Simulation summary

Calculations on an O atom (bonded to C and Al, and to Si of the surface) of intact adsorbed AlMe2(OiPr) on amorphous SiO2 with 4.1 Si-CH3 groups/nm² (adsorbed at a surface density of 0.69 × 10¹⁴ per cm²) with r2SCAN on r2SCAN+rVV10 geometries (remark: one small patch, and a learned potential made the glass) yield a ground-state Bader charge of O of -1.44 e, a QTAIM charge of O in the presence of the core hole, including the hole's charge of -0.84 e and a ΔN_Bader of the adsorbate (core-hole state minus ground state, overestimates charge transfer) of 0.16.